{"compound": "Ti4MoWC4", "space_group": "Pm, no. 6", "system": "+0.75% biaxial strain in the (001) plane", "method": "mBEEF", "average DOS within approximately ±0.2 eV of the Fermi level [states/eV per atom]": 0.305}